Calculated properties

When CoNi3 (space group R-3m) (+1.6% biaxial strain in the (0001) plane) is calculated with EAM (force field), the E(ε) − E(0) is 4.916 meV atom⁻¹ and the average in-plane stress (tensile positive) is 4.224 GPa. When Ge2MnSe4 (space group R-3m, No. 166) is calculated with r2SCAN+rVV10, the ΔE_f is -0.4 eV atom⁻¹. When WLuO4 (space group P2/c, No. 13) is calculated with r2SCAN+D3(BJ), the density of states within about 0.4 eV of the Fermi energy is 0.386 states/eV per atom. We ran HISS on Cu4CaP2 (space group R-3m, No. 166) (-0.5% biaxial strain in the (0001) plane) and found that its calculated band gap is 0.0 eV. When InNaS2 (space group P-3m1, No. 164) is calculated with DFT-PBEsol, the ΔE_f is -0.9 eV atom⁻¹. We ran PET-OMAD-S (machine-learned potential) on Al2YSc2N5 (space group R3m, No. 160) and found that its ΔE_f is -1.6 eV atom⁻¹. When In2NiZr6 (space group P-62m, No. 189) is calculated with DFT-HSE06, the incompressibility is 111 GPa. We ran DFT-HSE06 on TaGa2AsO8 (space group Cmmm, No. 65) (-1.2% biaxial strain in the (010) plane) and found that its V/N is 10 A^3/atom.